crystal  space group  case  method  remark  result  experimental value
hexagonal zinc sulphide  -  Cr_Zn, Cr doping level: 25%  DD-r2SCANH  -  theoretical max. energy gap near EF 0.410 eV; theoretical gap between the highest occupied and lowest unoccupied levels 0.000 eV; total spin magnetic moment of the cell 4 μ_B; maximum atom-resolved spin moment 3.823 μ_B  undoped ZnS (2H, P63mc): band gap = 3.91 eV (2 K, gap at Gamma)
orthorhombic Ga₃AlP₂As₂  Cmm2, No. 35  neutral Ga_As, 32-site supercell  HSE06  doubtful: the moment doesn't fit the electron count, so bands are partly filled on this k-mesh  theoretical max. energy gap near EF 0.617 eV; theoretical gap between the highest occupied and lowest unoccupied levels 0.000 eV; total spin magnetic moment of the cell 0.500 μ_B; maximum atom-resolved spin moment 0.083 μ_B  -
hexagonal Ti₄NiGaN₂  P6̄m2, No. 187  -  r2SCAN  -  V/N 12.3 Å³/atom  -
Rh4NiZnIn2  P4/mmm  neutral In vacancy (site 1 of 2), 32-atom cell, from the pure elements  MACE-MPA-0 (machine-learned potential)  -  formation energy E_f 3.06 eV  -
rhombohedral cesium hexafluoroiodate(V) (CsIF₆)  R3̄, No. 148  (112̄0) surface plane, thickness t = 8.1 Å  PET-MAD-S 1.6 (machine-learned potential)  -  specific surface energy 0.04 J/m2  -
MgZnTe2  I-42d  (110) surface, 11.1 Å film  PET-OMat-S (machine-learned potential)  -  specific surface energy 0.27 J/m2  -
rhombohedral Ga₂Al₅P₄Sb₃  R3m, No. 160  -  r2SCAN  -  E_form -0.42 eV/atom  -
Al4PAs3  Pm  neutral Al vacancy (site 3 of 4), 32-atom cell, from the pure elements  PBEsol  doubtful  formation energy E_f 4.32 eV  -
rhombohedral Hf₂Te₃  R3̄, No. 148  neutral Nᵢ, 30-site supercell  LDA  -  density of states N(E) averaged over approximately EF ± 0.4 eV 0.458 states/eV per atom  -
tetragonal Zr₂PdAl  P4/mmm, No. 123  -  PBEsol  -  bulk modulus 126 GPa  -
Ti2TaIr  P4/mmm  (110) surface, 4.4 Å film  PBEsol  -  specific surface energy 2.28 J/m2  -
monoclinic Ba₂N₂F  C2/c, No. 15  -  HSE06  -  theoretical Eg 0.00 eV  -
tetragonal MgSc₂Zn  P4/mmm, No. 123  -  r2SCAN  -  unit-cell edge length a 3.393 Å; lattice parameter c 7.271 Å  -
NbCo₃  -  thin (0001)-oriented layer, approximately 14 Å thick  HSE06  -  density of states N(E) averaged over approximately EF ± 0.2 eV 0.318 states/eV per atom; spin polarization ratio near the Fermi energy -5.23 %; maximum atom-resolved spin moment 1.819 μ_B  -
monoclinic Fe₆Ga₂Al  C2/m, No. 12  -  PBEsol+DMFT  -  highest long-lived on-site d-electron moment in the paramagnetic (PM) phase 1.735 μ_B; largest equal-time local magnetic moment of any d shell 2.315 μ_B  -
Pd5CdP  P4/mmm  neutral N interstitial, 28-atom cell, from the pure elements  r2SCAN  -  formation energy E_f 2.39 eV  -